We ran r²SCAN on tetragonal rubidium strontium mercury fluoride (Rb16SrHg7F32) (No. 123) and found that its average volume per atom is 20.8 Å3/atom.